Calculated properties

crystal & space group & case & functional & remark & result \\
\hline
hcp Rh & P63/mmc & at 4 GPa & r2SCAN+rVV10 & doubtful & ⟨v$_F$⟩ 4.045 10⁵ m/s \\
Nb2CuSn & P4/mmm & - & optPBE-vdW & doubtful & ⟨v$_F$⟩ 4.836 10⁵ m/s \\
Ba$_2$PdCu & No. 160 & - & DFT (PBEsol) & doubtful & ⟨v$_F$⟩ 3.172 10⁵ m/s \\
ScCoC$_2$ & No. 38 & - & DFT (r2SCAN) & doubtful & ⟨v$_F$⟩ 2.517 10⁵ m/s \\
ZrPdGa & No. 187 & using the NbPdGa cell parameters & DFT (PBEsol) & - & ⟨v$_F$⟩ 5.440 10⁵ m/s; orientationally averaged unscreened plasma frequency 5.273 eV; basal-plane Drude plasma energy ħω_p 3.562 eV; free-carrier plasma energy in the c direction 7.618 eV; ρ$_{0λ}$ averaged over transport directions 10.81 10⁻¹⁶ Ω m²; product of resistivity and electron mean free path in the ab plane 21.54 10⁻¹⁶ Ω m² \\
Zr2C & P-3m1 & - & r2SCAN-L & doubtful & ⟨v$_F$⟩ 3.004 10⁵ m/s \\
InBi & P4/nmm & +0.8% biaxial strain in the (001) plane & DFT (PBEsol) & - & ⟨v$_F$⟩ 6.662 10⁵ m/s; E$_{strain}$ 0.817 meV atom⁻¹; mean in-plane stress (negative in compression) 0.494 GPa \\
LaCu & R-3m & - & DFT (r2SCAN) & doubtful & ⟨v$_F$⟩ 2.752 10⁵ m/s; orientationally averaged unscreened plasma frequency 3.415 eV; basal-plane Drude plasma energy ħω_p 3.738 eV \\